First-principles data

r2SCAN meta-GGA gives Au3NiBa8 in C222, #21 an average Ba Bader charge of 0.83 e, an average Ni Bader charge of -1.62 e and an average Au Bader charge of -1.66 e. r²SCAN+rVV10 predicts that C15H14AuCl2NS2 in C2/c, #15 has an average N Bader charge of -1.26 e, an average H Bader charge of 0.06 e, an average Au Bader charge of 0.62 e, an average C Bader charge of 0.04 e, an average S Bader charge of 0.12 e and an average Cl Bader charge of -0.48 e. r2SCAN meta-GGA predicts that Cu2Gd4O in I4/mmm, #139 has an average Gd Bader charge of 1.28 e, an average Cu Bader charge of -1.82 e and an average O Bader charge of -1.47 e. r²SCAN+rVV10 predicts that C15H18N2O2S in P-1 has an average C Bader charge of 0.08 e, an average H Bader charge of 0.07 e, an average O Bader charge of -1.40 e, an average N Bader charge of -1.44 e and an average S Bader charge of 3.19 e. r2SCAN meta-GGA predicts that RhBa4O6 in I4/mmm, #139 has an average Ba Bader charge of 1.52 e, an average Rh Bader charge of 1.57 e and an average O Bader charge of -1.27 e. r2SCAN meta-GGA gives AgPt2La2 in P4/mbm, #127 an average La Bader charge of 1.57 e, an average Pt Bader charge of -1.35 e and an average Ag Bader charge of -0.43 e. r2SCAN meta-GGA predicts that thallium nitrite in P3_121, #152 has an average Tl Bader charge of 0.82 e, an average N Bader charge of 0.48 e and an average O Bader charge of -0.65 e. r²SCAN+rVV10 predicts that Tl3AgNp2S6 in C2/m has an average Tl Bader charge of 0.60 e, an average Ag Bader charge of 0.49 e, an average Np Bader charge of 2.02 e and an average S Bader charge of -1.06 e.